First-principles data

* AgC2Sb (P-1): r2SCAN+rVV10 volume 16.9 Å³ per atom
* Ni5O6 (C2/m): r2SCAN+U volume 9.6 Å³ per atom
* LiBiO2(OH)2 (P2_1/c): r2SCAN+rVV10 volume 9.3 Å³ per atom
* Ir3O5 (P2_1/c): r²SCAN volume 10.9 Å³ per atom
* RbMoO2 (R-3m): r2SCAN+U volume 14.8 Å³ per atom
* Ti2SnO5 (C2/m): r2SCAN+rVV10 volume 13.1 Å³ per atom
* dimolybdenum pentoxide (Mo2O5) (C2/c): r2SCAN+U volume 15.1 Å³ per atom
* SrInRuO5 (P2_12_12_1): r²SCAN volume 12.7 Å³ per atom
* Sr3LaScAs4 (Pnma): r²SCAN volume 30.9 Å³ per atom
* MoMn3As3 (C2/m): r2SCAN+rVV10 volume 16.6 Å³ per atom
* BaRu2O5 (Cmmm): r²SCAN volume 12.4 Å³ per atom
* GeSbBr8 (C2), ISPIN = 1: r2SCAN+rVV10 volume 32.7 Å³ per atom
* SnNbF6 (C2/m): r2SCAN+rVV10 volume 13.6 Å³ per atom
* Sc3GaO4 (P4/mmm): r²SCAN volume 13.5 Å³ per atom
* ZrTiMoMn3 (P63mc): r²SCAN volume 15.6 Å³ per atom
* Na4AlNH4 (R3m): r2SCAN+rVV10 volume 12.2 Å³ per atom
* PdHfO4 (P2_1/c): r²SCAN volume 11.0 Å³ per atom
* ZnWSiN4 (R3m): r²SCAN volume 11.5 Å³ per atom
* MoP2S2 (P6_3/mmc): r2SCAN+rVV10 volume 19.2 Å³ per atom
* CaBi2SiO6 (P1): r²SCAN volume 14.4 Å³ per atom
* Zr2W3B3 (C2/m): r²SCAN volume 13.2 Å³ per atom
* cristobalite-type phosphoryl nitride (I2_12_12_1): r2SCAN+rVV10 volume 12.2 Å³ per atom
* LuScAl2O6 (Pmc21): r²SCAN volume 9.6 Å³ per atom
* PdGaF7 (C2): r2SCAN+rVV10 volume 11.5 Å³ per atom